NbHg2OF5 (#1) by r2SCAN+D4 => magnetization M 0.0 μB per atom
chalcopyrite copper gallium diselenide by hybrid DFT (HSE06) => calculated band gap E_g 1.4 eV; vs lab value: band gap 1.68 eV (bulk)